* MgGa (space group Pmma): r2SCAN meta-GGA spectral width of the hyperbolic regime 0.00 eV, ⟨ε2^inter⟩ (800–2500 nm) 53
* orthorhombic Zn2AuMg (space group Pmmn, No. 59): r2SCAN meta-GGA spectral width of the hyperbolic regime 0.00 eV, ⟨ε2^inter⟩ (800–2500 nm) 47
* tetragonal RhZr2Y (space group P4mm, No. 99): r2SCAN meta-GGA spectral width of the hyperbolic regime 0.00 eV, ⟨ε2^inter⟩ (800–2500 nm) 42
* V2Mo5 (space group C2/m): r2SCAN meta-GGA spectral width of the hyperbolic regime 0.00 eV, ⟨ε2^inter⟩ (800–2500 nm) 37
* rhombohedral MgY4 (space group R-3m, No. 166): r2SCAN meta-GGA spectral width of the hyperbolic regime 0.00 eV, ⟨ε2^inter⟩ (800–2500 nm) 31
* orthorhombic GaNi3Y4 (space group Pmm2, No. 25): r2SCAN meta-GGA spectral width of the hyperbolic regime 0.00 eV, ⟨ε2^inter⟩ (800–2500 nm) 41
* Ba4Au3Al (space group Pmm2): r2SCAN meta-GGA spectral width of the hyperbolic regime 0.00 eV, ⟨ε2^inter⟩ (800–2500 nm) 26
* monoclinic Zn3NiY (space group P2_1/m, No. 11): r2SCAN meta-GGA spectral width of the hyperbolic regime 0.00 eV, ⟨ε2^inter⟩ (800–2500 nm) 48